Formula	Space group	observed	Method	Result
Cs3As	Cmcm	-	r2SCAN meta-GGA	volumetric mass density 4.48 g/cm^3; decomposition energy (negative if stable) 16 meV/atom; E_coh 1.63 eV per atom
SiO2	I-42d	SiO2 (hexagonal): density = 2650 kg/m³ (298 K); SiO2 (α-quartz, P3221): cohesive energy = 1859 kJ/mol, or 6.4226 eV per atom (298 K, enthalpy of atomisation from thermochemical data)	r2SCAN meta-GGA	volumetric mass density 2.36 g/cm^3; decomposition energy (negative if stable) 26 meV/atom; E_coh 6.45 eV per atom
CrO₄Zn	Cmcm, No. 63	-	r2SCAN+U	volumetric mass density 4.21 g/cm^3
BeHNi₂	I4mm, No. 107	-	r2SCAN meta-GGA	volumetric mass density 7.00 g/cm^3; decomposition energy (negative if stable) 60 meV/atom; E_coh 4.04 eV per atom; Fermi-level density of states 0.33 per eV per atom
Mn2VO6	P-1	-	r2SCAN+U	volumetric mass density 4.03 g/cm^3; decomposition energy (negative if stable) 42 meV/atom
Cr₆Cs₄S₇	P6̄m2, No. 187	-	r2SCAN+rVV10	volumetric mass density 4.07 g/cm^3; decomposition energy (negative if stable) 100 meV/atom; E_coh 3.73 eV per atom
H₆K₂LiSc	Fm3̄m, No. 225	-	DFT (PBE)	volumetric mass density 1.59 g/cm^3; decomposition energy (negative if stable) 81 meV/atom; E_coh 2.40 eV per atom
CaMnSi	P4/nmm, No. 129	-	r2SCAN meta-GGA	volumetric mass density 3.29 g/cm^3; E_coh 3.85 eV per atom